Simulation summary

[HSE06 hybrid DFT] KHfO2F (P4/mmm): total magnetic moment per atom = 0.00 μ_B/atom
[r2SCAN+rVV10] Ca3Al2Ir2O12 (P1): total magnetic moment per atom = 0.00 μ_B/atom
[r2SCAN meta-GGA] Na2CdO2 (I4_1/acd): enthalpy of formation = -0.97 eV per atom
[r2SCAN meta-GGA] CdNiTe (F-43m): enthalpy of formation = -0.13 eV per atom
[r2SCAN+rVV10] Li2CdAs2 (P63mc): mass per unit volume = 4.46 g/cm³, decomposition energy ΔE_d (compound minus competing phases) = 139 meV per atom, cohesive energy per atom = 2.57 eV per atom, density of states at the Fermi energy = 0.21 per eV per atom
[DFT (PBE)] Cs2Al2S3Br2 (P-1): volume = 37.1 Å³ per atom
[HSE06 hybrid DFT] Cs2BaI4 (I-42d): calculated direct gap E_g^dir = 4.75 eV
[r2SCAN meta-GGA] TiPdGe (P2_1/m): B_0 = 165 GPa
[r2SCAN meta-GGA] LiMnF4 (C2/m): maximum on-site magnetic moment = 3.22 μB, saturation magnetization = 0.72 T, energetic preference for ferromagnetism over the lowest-lying alternative ordering = 0.0 meV per magnetic atom
[DFT (PBE)] OsBe2B2 (Imm2): calculated bandgap energy = 0.00 eV
[r2SCAN+rVV10] Eu2MgH2O2 (I4/mmm): calculated direct gap E_g^dir = 0.18 eV
[DFT (PBE)] LaRu (Pm-3m): total magnetic moment per atom = 0.00 μ_B/atom
[r2SCAN meta-GGA] Zr4BeC4 (P3m1): volume = 12.2 Å³ per atom
[PET-OMat, harmonic, on a structure that the potential relaxed and DFT didn't] ordered Rb0.2K0.8Cl (Pmmn): frequency of the softest zone-centre optic mode with a machine-learning interatomic potential (negative when imaginary) = 8 cm-1, ML-potential frequency of the top Gamma-point phonon excluding the LO shift = 175 cm-1, lowest phonon frequency at cell-doubling wavevectors from a machine-learning potential (negative if imaginary) = 3 cm-1, imaginary soft-mode frequency from an ML potential (most negative value, 0 if none) = 0 cm-1, phonon ω_max (MLIP) = 176 cm-1, mean phonon frequency ⟨ω⟩ (MLIP) = 101 cm-1
[PBEsol+DMFT at 600 K] Li8Fe3N6 (C2/c), double counting: following, kelvin: 600: magnetic-ion contribution to the states at the poorer edge of the DMFT gap (0 if there is no gap or a wide band sets it) = 0.0 %
[r2SCAN+rVV10] KTaS3 (P2_1): calculated bandgap energy = 0.37 eV